Computed values

Task: estimate the LAK with a full core hole on r2SCAN geometries result for an O atom (neighbours Ga at 1.87 Å (which has 4 O), Ga at 1.90 Å (5 O), Zn at 1.96 Å (4 O)) in amorphous Ga-Zn oxide (Ga:Zn = 1:1) (defect-free, quenched sample 2, 1 eV broadening, energy scale calibrated to ZnO's measured peak) (remark: such values missed their lab check; a learned potential made the glass).
Answer: O K-edge absorption onset at a cross section of 0.25 Mb 532.17 eV, absorption-weighted mean photon energy ⟨E⟩ at the O K edge from 528 to 548 eV 539.24 eV, location of the 1st of 3 maxima in the O K-edge absorption cross-section 534.4 eV, position of the 2nd of 3 oxygen K-edge absorption peaks 541.9 eV and O K-edge absorption peak energy (3rd of 3 peaks) 544.1 eV